formula, case, functional, remark, result
"TiN (100), bare", "reaction CH3S* + H2 → MeSH + H* at a full inhibitor layer of methanethiol (bound by MeSH → CH3S* + ½ H2; 6.2 per nm²), 1.78 nm² slab cell, gas phase at 10 Pa", transition-state theory on rev-vdW-DF2//r²SCAN+rVV10, r2SCAN+rVV10 missed its lab check on layers' densities and losses; the loss may only thin the layer, "log₁₀ of the net reaction rate per surface site (s⁻¹) at 150 °C, side reactions ignored -10.8; log₁₀ of the net reaction rate per surface site (s⁻¹) at 250 °C, side reactions ignored -7.4; log₁₀ of the net reaction rate per surface site (s⁻¹) at 350 °C, side reactions ignored -5.2; log₁₀ of the net reaction rate per surface site (s⁻¹) at 450 °C, side reactions ignored -3.7"
α-cristobalite SiO2(101) with 4.9 single silanols per nm², "Mo(CO)6 adsorbed, 1.63 nm² cell", r²SCAN+rVV10, not checked against measurements, ΔE_ads for the molecularly adsorbed state (negative = stable) -0.55 eV
a-HfO2 slab with 6.7 surface OH per nm², "reaction O-[C3H9Si]* + HfI4 → O-HfI3* + [C3H9Si]I at a full inhibitor layer of (dimethylamino)trimethylsilane (bound by SiMe3(NMe2) + H* → SiC3H9* + C2H7N; 2.5 per nm²), 1.19 nm² slab cell, gas phase at 10 Pa", transition-state theory on r²SCAN+rVV10, not checked against measurements; one patch of a glass that a learned potential made; with estimated vibrations, "log10 k_fwd (k_fwd in s⁻¹, adsorbed reactant) at 250 °C -8.0"
bare Ru(0001), "inhibitor layer of (tert-butyl)(dimethylamino)dimethylsilane (bound by SiMe2(tBu)(NMe2) → SiC8H20N* + ½ H2), 1.57 nm² cell", optB88-vdW//r²SCAN+rVV10, r2SCAN+rVV10 missed its lab check on layers' densities and losses, coverage-dependent reaction energy per added molecule (0 to 0.6 molecules per nm²) -1.25 eV
clean W(110) surface, "reaction [C6H5N]H* + Hf(OiPr)4 → [C6H5N]Hf(OiPr)3* + iPrOH (Hf(OiPr)4 = tetraisopropoxohafnium) at a full inhibitor layer of aniline (bound by aniline → C6H6N* + ½ H2; 2.7 per nm²), lateral cell area: 1.48 nm²", r²SCAN+rVV10, not checked against measurements; an unconfirmed saddle, TS energy relative to separated reactants -0.40 eV; surface reaction barrier starting from the adsorbed state 0.97 eV